Calculated properties

According to HSE06 hybrid DFT, Ti3Pd2 [P4/mmm] has a theoretical energy band gap of 0.00 eV. At the GW (G₀W₀@HSE06) level, Nb4Fe2NiPtSn4 [I-4] shows a theoretical energy band gap of 0.43 eV. According to HSE06 hybrid DFT, the Hf2ZrMo3N6(10-10) surface [P-62m] (8.8 Å thick layer) has a theoretical energy band gap of 0.00 eV. At the r2SCAN meta-GGA level, the TaPt(1 0 1) surface [P4/mmm] (4.6 Å thick layer) shows a theoretical energy band gap of 0.00 eV. When bulk TaPt (phase not stated) is measured, the band gap is 0 eV (a metal, no gap). According to HSE06 hybrid DFT, Ga2Al2BAs5 [R3m] has a theoretical energy band gap of 0.78 eV. According to HSE06 hybrid DFT, the CsRb4Br5(1 0 0) surface [I4/mmm] (9.8 Å thick layer) has a theoretical energy band gap of 4.79 eV. At the DFT (PBEsol) level, the (110) surface of WMo2Co2 [I4mm] (4.4 Å film) shows a theoretical energy band gap of 0.00 eV. At the OFR2 level, V5Ru [Cmmm] shows a theoretical energy band gap of 0.00 eV.